Q: What does HSE06 give for the (110) surface of La6Co2N (C2/m) (14.9 Å film) (remark: doubtful: it includes the strain energy of another functional's geometry)?
A: The surface energy γ is 0.62 J/m².

Task: estimate the PBEsol result for Ca₃SO₅ (Imm2) (remark: doubtful: the cell and its end members may not have kept one structure).
Answer: energy relative to the composition-weighted average of CaO₂ and CaS₂ in their Immm forms -27.66 meV per atom

Q: What does HSE06 give for Ba₇SrPb₂Te₁₀ (Amm2)?
A: The calculated bandgap is 1.96 eV.

Q: What does PBEsol give for Ca₂ZrSnP₃N (Pm)?
A: The electronic density of states near the Fermi level (within about 0.4 eV) is 0.193 states/eV per atom and the energy relative to the composition-weighted average of Ca₂ZrSnN₄ and Ca₂ZrSnP₄ in their P2/m forms is 69.97 meV per atom.

Task: estimate the SevenNet-0 (machine-learned potential) result for Ti-site Cu (Cu_Ti) (12-fold site) in Ti₅Te₄ (I4/m) (substitution level 1/15).
Answer: substitution energy E_sub 0.75 eV

When CuGaSe2 (I-42d) is measured, the band gap is 1.68 eV (bulk).
Q: What does LMBJ give for chalcopyrite copper gallium selenide?
A: The calculated largest energy gap near the Fermi level is 1.024 eV and the calculated HOMO-LUMO energy gap ΔE_HL is 1.024 eV.

Task: estimate the HSE06 result for SrGeF₆ (strontium hexafluorogermanate) (R3̄m).
Answer: formation energy from the elements -3.19 eV/atom

Q: What does PBEsol give for a Sr₂PdAg(110) slab (Fm3̄m) (10.6 Å thick)?
A: The calculated bandgap is 0.00 eV.

Q: What does r²SCAN+rVV10 give for TaSe₂ (tantalum diselenide) (R3̄m)?
A: The electronic density of states near the Fermi level (within about 0.2 eV) is 0.529 states/eV per atom and the ⟨v_F⟩ is 5.073 10⁵ m/s.

Q: What does r2SCAN give for CaMgLa₄Se₃S₃ (P2/m)?
A: The formation energy from the elements is -2.15 eV/atom.

In the lab, undoped ZnTe (F-43m) shows a band gap of 2.26 eV (298 K).
Task: estimate the HSE06 result for Te-site S (S_Te) in ZnTe (zinc telluride) (F4̄3m) (substitution level 1/16).
Answer: calculated largest energy gap near the Fermi level 2.239 eV and calculated HOMO-LUMO energy gap ΔE_HL 2.239 eV

Q: What does HSE06 give for a (101) slab of Ti₃RuZn₂ (around 9 Å thick, {310} surface in the parent cubic setting, substitutional Zr on the outermost Ti sites)?
A: The calculated bandgap is 0.00 eV.